Calculated properties

Within r²SCAN, Ag1 F3 Li1 in P-1 is found to have a mass per unit volume of 4.37 g cm⁻³, an energy relative to competing phases of 51 meV/atom and an atomization energy per atom of 3.43 eV per atom.
Within r²SCAN, Ca2Ir in Cmce is found to have a calculated electronic band gap of 0.0 eV.
K1 La1 Mn4 P4 in P4/mmm was studied in r²SCAN, where its site magnetic moment (max.) equals 3.55 μ_B, its spontaneous magnetization equals 0.00 T, its abs(P(E_F)) equals 0.0 % and its energy of the lowest non-ferromagnetic order relative to the ferromagnetic state equals -338 meV per magnetic atom.
Cs1 Mn1 O2 in I-42d was studied in r²SCAN, where its site magnetic moment (max.) equals 3.23 μ_B, its spontaneous magnetization equals 0.62 T, its abs(P(E_F)) equals 100 % and its energy of the lowest non-ferromagnetic order relative to the ferromagnetic state equals 44 meV per magnetic atom.
Au1 Li1 O2 in C2/m was studied in r²SCAN, where its mass per unit volume equals 8.69 g cm⁻³ and its atomization energy per atom equals 3.61 eV per atom.
Na2HgCl4 in Cmmm was studied in r2SCAN+rVV10, where its mass per unit volume equals 3.78 g cm⁻³, its energy relative to competing phases equals 12 meV/atom and its atomization energy per atom equals 2.76 eV per atom.
Within r2SCAN+rVV10, CsSb2F11 in P21/c is found to have a net magnetic moment μ of 0.0 Bohr magnetons per atom.
Ba2 Nb1 O6 Rh1 in P-6m2 was studied in r²SCAN, where its net magnetic moment μ equals 0.0 Bohr magnetons per atom.